First-principles data

r²SCAN run on Co2B2O5 (P-1), N substituting for O (site 5 of 5), 1 in 20 finished: net spin moment of the cell = 25 μB, largest spin moment on one atom = 2.740 μB
r2SCAN+rVV10 run on Na2MgAlF7 (Imma), neutral F vacancy (next to 2 Mg), 44-atom cell finished: net spin moment of the cell = 1 μB, largest spin moment on one atom = 0.029 μB
WC run on monoclinic Ca7CuO12Pt2 (C2), Cl_O center (site 3 of 6), site fraction 1/24 finished: net spin moment of the cell = 0.999 μB, largest spin moment on one atom = 0.498 μB
AM05 run on hexagonal LiNbO2 (P6_3/mmc), Pb_Nb center, site fraction 1/8 (remark: doubtful: the moment doesn't fit the electron count, so bands are partly filled on this k-mesh) finished: net spin moment of the cell = 0.865 μB, largest spin moment on one atom = 0.120 μB